Task: estimate the transition-state theory on optB88-vdW//r²SCAN+rVV10 result for the reaction SiMe2(NMe2)2 → SiC6H18N2(H)* (in which the surface's O-H bond parts, with what it took from the surface in brackets; SiMe2(NMe2)2 = bis(dimethylamino)dimethylsilane) on amorphous RuO₂ film on Ru(0001) bearing 3.8 OH/nm² (model of the native oxide on Ru) (1.57 nm² supercell, gas pressure 10 Pa) (remark: r2SCAN+rVV10 missed its lab check on sticking probabilities; includes a change of the surface's moments; includes a rearrangement of the surface; its electronic state is in doubt; no saddle was found; one patch of a glass that a learned potential made; the product can fall back, so it assumes a further step that takes 1 s).
Answer: log10 of the net turnover frequency in s⁻¹ at 150 °C, neglecting competing reactions 4.2, log10 of the net turnover frequency in s⁻¹ at 250 °C, neglecting competing reactions 1.1, log10 of the net turnover frequency in s⁻¹ at 350 °C, neglecting competing reactions -1.5 and log10 of the net turnover frequency in s⁻¹ at 450 °C, neglecting competing reactions -3.3

Q: What does transition-state theory on r²SCAN+rVV10 give for the reaction O-H* + BuCCH → O-(BuCCH·H)* (BuCCH = 1-hexyne) on amorphous Al₂O₃ with 7.2×10¹⁴ OH/cm² (1.11 nm² supercell, gas pressure 10 Pa) (remark: this method missed its lab check on sticking probabilities; includes a surface proton's move; one patch of a glass that a learned potential made; other bonds change too; the product can fall back, so it assumes a further step that takes 1 s; the slab has a lower form)?
A: The log10 of the net turnover frequency in s⁻¹ at 150 °C, neglecting competing reactions is -8.5, the log10 of the net turnover frequency in s⁻¹ at 250 °C, neglecting competing reactions is -8.2, the log10 of the net turnover frequency in s⁻¹ at 350 °C, neglecting competing reactions is -9.2 and the log10 of the net turnover frequency in s⁻¹ at 450 °C, neglecting competing reactions is -10.1.

Task: estimate the transition-state theory on rev-vdW-DF2//r²SCAN+rVV10 result for the reaction Ru(EtCp)2 → Ru(EtCp)* + EtCp* (Ru(EtCp)2 = bis(ethylcyclopentadienyl)ruthenium) at a full inhibitor layer of 1-octanethiol (bound by OctSH → C8H17S* + ½ H2; 6.1 per nm²), less one molecule per cell, on clean Cu(111) (1.48 nm² supercell, gas pressure 10 Pa) (remark: not checked against measurements; from a constrained structure, not a true saddle; the final products' energy is unknown; the inhibitors move aside, over an unknown barrier; with estimated vibrations).
Answer: log10 of the net turnover frequency in s⁻¹ at 150 °C, neglecting competing reactions -69.5, log10 of the net turnover frequency in s⁻¹ at 250 °C, neglecting competing reactions -56.3 and log10 of the net turnover frequency in s⁻¹ at 350 °C, neglecting competing reactions -47.3

Task: estimate the transition-state theory on optB88-vdW//r²SCAN+rVV10 result for the reaction N-H* + Ru(tmm)(CO)3 → N-Ru(CO)3(tmm·H)* (Ru(tmm)(CO)3 = tricarbonyl(trimethylenemethane)ruthenium) at a full inhibitor layer of methanesulfonic acid (bound by MeSO3H + NH2* → CH3SO3* + NH3; 3.4 per nm²), less one molecule per cell, on amorphous Si₃N₄ with 4.3×10¹⁴ cm⁻² NH₂ and 4.3×10¹⁴ cm⁻² NH (1.16 nm² supercell, gas pressure 10 Pa) (remark: not checked against measurements; its edge-sharing tetrahedra may be unusually reactive; one patch of a glass that a learned potential made; the product can fall back, so it assumes a further step that takes 1 s; the slab has a lower form; with estimated vibrations).
Answer: log10 of the net turnover frequency in s⁻¹ at 150 °C, neglecting competing reactions -20.5, log10 of the net turnover frequency in s⁻¹ at 250 °C, neglecting competing reactions -19.2 and log10 of the net turnover frequency in s⁻¹ at 350 °C, neglecting competing reactions -18.2

Task: estimate the transition-state theory on r²SCAN+rVV10 result for the reaction Mo(cht)(CO)3 → Mo(cht)(CO)2* + CO* (Mo(cht)(CO)3 = tricarbonyl(cycloheptatriene)molybdenum) on clean Pt(111) (1.07 nm² supercell, gas pressure 10 Pa) (remark: this method missed its lab check on sticking probabilities; a lower, reacted state exists; crowded by its periodic images; its electronic state is in doubt; the adsorbed molecule has a nearly broken bond; the product can fall back, so it assumes a further step that takes 1 s).
Answer: log10 of the net turnover frequency in s⁻¹ at 150 °C, neglecting competing reactions -0.2, log10 of the net turnover frequency in s⁻¹ at 250 °C, neglecting competing reactions 0.2, log10 of the net turnover frequency in s⁻¹ at 350 °C, neglecting competing reactions 0.4 and log10 of the net turnover frequency in s⁻¹ at 450 °C, neglecting competing reactions 0.6

Task: estimate the transition-state theory on rev-vdW-DF2//r²SCAN+rVV10 result for the reaction [C4H9S]* + Ru(dmpd)2 → dmpd* + [C4H9S]Ru(dmpd) (Ru(dmpd)2 = bis(2,4-dimethylpentadienyl)ruthenium) at a full inhibitor layer of butanethiol (bound by BuSH → C4H9S* + ½ H2; 5.7 per nm²), less one molecule per cell, on clean Ru(0001) (1.57 nm² supercell, gas pressure 10 Pa) (remark: not checked against measurements; from a constrained structure, not a true saddle; the final products' energy is unknown; with estimated vibrations).
Answer: log10 of the net turnover frequency in s⁻¹ at 150 °C, neglecting competing reactions -71.9, log10 of the net turnover frequency in s⁻¹ at 250 °C, neglecting competing reactions -58.7 and log10 of the net turnover frequency in s⁻¹ at 350 °C, neglecting competing reactions -49.7

Task: estimate the transition-state theory on rev-vdW-DF2//r²SCAN+rVV10 result for the reaction O-H* + HfCp(NMe2)3 → O-Hf(C5H5)(NMe2)2* + HNMe2 (HfCp(NMe2)3 = (cyclopentadienyl)tris(dimethylamido)hafnium) at a full inhibitor layer of (dimethylamino)trimethylsilane (bound by SiMe3(NMe2) + H* → SiC3H9* + C2H7N; 2.5 per nm²) on amorphous HfO₂ with 6.7×10¹⁴ OH/cm² (1.19 nm² supercell, gas pressure 10 Pa) (remark: not checked against measurements; a surface atom is drawn up, over an unknown barrier; an unconfirmed saddle; one patch of a glass that a learned potential made; other bonds change too; the separated products may be too high; with estimated vibrations).
Answer: log10 of the net turnover frequency in s⁻¹ at 150 °C, neglecting competing reactions -24.4, log10 of the net turnover frequency in s⁻¹ at 250 °C, neglecting competing reactions -21.1 and log10 of the net turnover frequency in s⁻¹ at 350 °C, neglecting competing reactions -18.9

Task: estimate the transition-state theory on HSE06-D3(BJ)//r²SCAN+rVV10 result for the reaction OH* + BuSH → SBu* + H2O (BuSH = butanethiol) on amorphous Si2N2O with 1.7 NH2, 3.4 OH and 3.4 NH per nm² (1.18 nm² cell, gas at 10 Pa) (remark: r2SCAN+rVV10 missed its lab check on sticking probabilities; its edge-sharing tetrahedra may be unusually reactive; one patch of a glass that a learned potential made; the slab has a lower form; with estimated vibrations).
Answer: log10 of the net turnover frequency in s⁻¹ at 150 °C, neglecting competing reactions -12.0, log10 of the net turnover frequency in s⁻¹ at 250 °C, neglecting competing reactions -10.0, log10 of the net turnover frequency in s⁻¹ at 350 °C, neglecting competing reactions -8.6 and log10 of the net turnover frequency in s⁻¹ at 450 °C, neglecting competing reactions -7.6

Task: estimate the transition-state theory on rev-vdW-DF2//r²SCAN+rVV10 result for the reaction O-[C3H9Si]* + MoO2Cl2 → O-MoO2Cl* + [C3H9Si]Cl at a full inhibitor layer of (diethylamino)trimethylsilane (bound by SiMe3(NEt2) + H* → SiC3H9* + C4H11N; 2.8 per nm²), less one molecule per cell, on amorphous SiO₂ with 4.1×10¹⁴ OH/cm² (1.45 nm² supercell, gas pressure 10 Pa) (remark: not checked against measurements; one patch of a glass that a learned potential made; the slab has a lower form; with estimated vibrations).
Answer: log10 of the net turnover frequency in s⁻¹ at 250 °C, neglecting competing reactions -11.4, log10 of the net turnover frequency in s⁻¹ at 400 °C, neglecting competing reactions -8.9 and log10 of the net turnover frequency in s⁻¹ at 550 °C, neglecting competing reactions -7.3

Q: What does transition-state theory on optB88-vdW//r²SCAN+rVV10 give for the reaction Ru(EtCp)2 → Ru(EtCp)* + EtCp* (Ru(EtCp)2 = bis(ethylcyclopentadienyl)ruthenium) at a full inhibitor layer of 3-hexyne (bound by hexyne → C6H9* + ½ H2; 3.4 per nm²), less one molecule per cell, on clean Co(0001) (1.47 nm² supercell, gas pressure 10 Pa) (remark: not checked against measurements; from a constrained structure, not a true saddle; the final products' energy is unknown; with estimated vibrations)?
A: The log10 of the net turnover frequency in s⁻¹ at 150 °C, neglecting competing reactions is -23.5, the log10 of the net turnover frequency in s⁻¹ at 250 °C, neglecting competing reactions is -19.3 and the log10 of the net turnover frequency in s⁻¹ at 350 °C, neglecting competing reactions is -16.4.

Q: What does transition-state theory on ωB97M-V//r²SCAN+rVV10 give for the reaction N-H* + Ru(dmpd)2 → N-Ru(dmpd)* + Hdmpd (Ru(dmpd)2 = bis(2,4-dimethylpentadienyl)ruthenium) on AlN(0001) with 3/4 ML NH₂ and 1/4 ML NH₃ on the top-layer Al atoms (1.00 nm² supercell, gas pressure 10 Pa) (remark: r2SCAN+rVV10 missed its lab check on sticking probabilities; a lower path may exist; an upper limit; the polar slab has an unscreened field)?
A: The log10 of the net turnover frequency in s⁻¹ at 150 °C, neglecting competing reactions is -25.4, the log10 of the net turnover frequency in s⁻¹ at 250 °C, neglecting competing reactions is -20.7, the log10 of the net turnover frequency in s⁻¹ at 350 °C, neglecting competing reactions is -17.5 and the log10 of the net turnover frequency in s⁻¹ at 450 °C, neglecting competing reactions is -15.1.

Task: estimate the transition-state theory on HSE06-D3(BJ)//r²SCAN+rVV10 result for the reaction [C4H9O3P]H* + Ru(EtCp)2 → [C4H9O3P]Ru(EtCp)* + EtCpH (Ru(EtCp)2 = bis(ethylcyclopentadienyl)ruthenium) at a full inhibitor layer of butylphosphonic acid (bound by BuPO3H2 + OH* → PC4H10O3* + H2O; 5.6 per nm²) on model native oxide of Cu: Cu₂O(100), bridging OH coverage 5.6 per nm² (1.43 nm² supercell, gas pressure 10 Pa) (remark: not checked against measurements; a surface atom is drawn up, over an unknown barrier; crowded by its periodic images; from a constrained structure, not a true saddle; the final products' energy is unknown; with estimated vibrations).
Answer: log10 of the net turnover frequency in s⁻¹ at 150 °C, neglecting competing reactions -96.8, log10 of the net turnover frequency in s⁻¹ at 250 °C, neglecting competing reactions -78.4 and log10 of the net turnover frequency in s⁻¹ at 350 °C, neglecting competing reactions -65.8